crystal, case, functional, remark, result
alpha-cristobalite SiO₂(101) with a surface Cl concentration of 4.9 atoms nm⁻², "reaction aniline → NHPh* + H* (by N-H scission, opening one of the surface's Si-O bonds), 1.63 nm² cell, gas at 10 Pa", transition-state theory on ωB97M-V//r²SCAN+rVV10, "r2SCAN+rVV10 missed its lab check on sticking probabilities; the product can fall back, so it assumes a further step that takes 1 s; with estimated vibrations", "log10(r_net / s⁻¹) per site at 150 °C, competing reactions neglected -22.7; log10(r_net / s⁻¹) per site at 250 °C, competing reactions neglected -21.1; log10(r_net / s⁻¹) per site at 350 °C, competing reactions neglected -20.0; log10(r_net / s⁻¹) per site at 450 °C, competing reactions neglected -19.2"
amorphous Al₂O₃ film surface with an areal OH density of 7.2/nm², "reaction [C4H12NSi]* + Mo(cht)(CO)3 → [C4H12NSi]Mo(cht)(CO)2* + CO (Mo(cht)(CO)3 = tricarbonyl(cycloheptatriene)molybdenum) at a full inhibitor layer of bis(dimethylamino)dimethylsilane (bound by SiMe2(NMe2)2 + H* → SiC4H12N* + C2H7N; 1.8 per nm²), 1.11 nm² cell, gas at 10 Pa", transition-state theory on optB88-vdW//r²SCAN+rVV10, not checked against measurements; a spectator ligand has slipped on or left its metal; an unconfirmed saddle; one patch of a glass that a learned potential made; the slab has a lower form; with estimated vibrations, "log10(r_net / s⁻¹) per site at 150 °C, competing reactions neglected -14.3; log10(r_net / s⁻¹) per site at 250 °C, competing reactions neglected -12.0; log10(r_net / s⁻¹) per site at 350 °C, competing reactions neglected -10.4"
β-Si₃N₄(0001) slab carrying 6.0 OH and 6.0 NH surface groups per nm², "reaction OH* + aniline → NHPh* + H2O, 1.50 nm² cell, gas at 10 Pa", transition-state theory on r²SCAN+rVV10, this method missed its lab check on sticking probabilities; the slab has a lower form, "log10(r_net / s⁻¹) per site at 150 °C, competing reactions neglected -23.4; log10(r_net / s⁻¹) per site at 250 °C, competing reactions neglected -19.2; log10(r_net / s⁻¹) per site at 350 °C, competing reactions neglected -16.3; log10(r_net / s⁻¹) per site at 450 °C, competing reactions neglected -14.2"
TiN(100) (clean surface), "reaction MoCp2H2 → MoH2(C5H5)* + C5H5* (MoCp2H2 = bis(cyclopentadienyl)dihydridomolybdenum) at a full inhibitor layer of acetylacetone (enol) (bound by Hacac → C5H7O2* + ½ H2; 3.4 per nm²), 1.78 nm² cell, gas at 10 Pa", transition-state theory on optB88-vdW//r²SCAN+rVV10, "not checked against measurements; a structure isn't fully relaxed; from a constrained structure, not a true saddle; the final products' energy is unknown; with estimated vibrations", "log10(r_net / s⁻¹) per site at 150 °C, competing reactions neglected -56.1; log10(r_net / s⁻¹) per site at 250 °C, competing reactions neglected -45.5; log10(r_net / s⁻¹) per site at 350 °C, competing reactions neglected -38.3"
Ru(0001) (clean surface), "reaction [CH3O3S]* + Hf(NMe2)4 → NMe2* + [CH3O3S]Hf(NMe2)3* (Hf(NMe2)4 = tetrakis(dimethylamido)hafnium) at a full inhibitor layer of methanesulfonic acid (bound by MeSO3H → CH3SO3* + ½ H2; 5.7 per nm²), less one molecule per cell,, 1.57 nm² cell, gas at 10 Pa", transition-state theory on optB88-vdW//r²SCAN+rVV10, not checked against measurements; a chelated product may be lower; with estimated vibrations, "log10(r_net / s⁻¹) per site at 150 °C, competing reactions neglected -13.6; log10(r_net / s⁻¹) per site at 250 °C, competing reactions neglected -12.0; log10(r_net / s⁻¹) per site at 350 °C, competing reactions neglected -11.1"
amorphous HfO₂ film surface with an areal OH density of 6.7/nm², "reaction O-H* + HfCp(NMe2)3 → O-Hf(C5H5)(NMe2)2* + HNMe2 (HfCp(NMe2)3 = (cyclopentadienyl)tris(dimethylamido)hafnium) at a full inhibitor layer of isopropanol (bound by iPrOH + OH* → C3H7O* + H2O; 5.0 per nm²), less one molecule per cell,, 1.19 nm² cell, gas at 10 Pa", transition-state theory on r²SCAN+rVV10, "not checked against measurements; from a constrained structure, not a true saddle; one patch of a glass that a learned potential made; the final products' energy is unknown; with estimated vibrations", "log10(r_net / s⁻¹) per site at 150 °C, competing reactions neglected -49.9; log10(r_net / s⁻¹) per site at 250 °C, competing reactions neglected -41.7; log10(r_net / s⁻¹) per site at 350 °C, competing reactions neglected -36.2"
Mo(110) (clean surface), "reaction Mo(NtBu)2(NMe2)2 → C12H29MoN4* + H* (by C-H scission; Mo(NtBu)2(NMe2)2 = bis(tert-butylimido)bis(dimethylamido)molybdenum), 1.54 nm² cell, gas at 10 Pa", transition-state theory on r²SCAN+rVV10, this method missed its lab check on sticking probabilities; a lower path may exist; with estimated vibrations, "log10(r_net / s⁻¹) per site at 150 °C, competing reactions neglected 4.0; log10(r_net / s⁻¹) per site at 250 °C, competing reactions neglected 4.1; log10(r_net / s⁻¹) per site at 350 °C, competing reactions neglected 4.1; log10(r_net / s⁻¹) per site at 450 °C, competing reactions neglected 4.0"
W(110) (clean surface), "reaction [C2H3O2]* + Mo(C6H6)2 → [C2H3O2]Mo(C6H6)* + C6H6 at a full inhibitor layer of acetic acid (bound by AcOH → C2H3O2* + ½ H2; 7.4 per nm²), less one molecule per cell,, 1.48 nm² cell, gas at 10 Pa", transition-state theory on rev-vdW-DF2//r²SCAN+rVV10, "not checked against measurements; a lower path may exist; a structure isn't fully relaxed; from a constrained structure, not a true saddle; the top may be a constrained point on the way into the layer; the true top may be higher; with estimated vibrations", "log10(r_net / s⁻¹) per site at 150 °C, competing reactions neglected -33.3; log10(r_net / s⁻¹) per site at 250 °C, competing reactions neglected -27.1; log10(r_net / s⁻¹) per site at 350 °C, competing reactions neglected -22.8"
amorphous Ta₂O₅ film surface with an areal OH density of 4.7/nm², "reaction HfCp(NMe2)3 → Hf(C5H5)(NMe2)2* + NMe2* (HfCp(NMe2)3 = (cyclopentadienyl)tris(dimethylamido)hafnium), 1.27 nm² cell, gas at 10 Pa", transition-state theory on r²SCAN+rVV10, "this method missed its lab check on sticking probabilities; one patch of a glass that a learned potential made; the product can fall back, so it assumes a further step that takes 1 s; the slab has a lower form; with estimated vibrations", "log10(r_net / s⁻¹) per site at 150 °C, competing reactions neglected -0.4; log10(r_net / s⁻¹) per site at 250 °C, competing reactions neglected -0.5; log10(r_net / s⁻¹) per site at 350 °C, competing reactions neglected -3.0; log10(r_net / s⁻¹) per site at 450 °C, competing reactions neglected -5.1"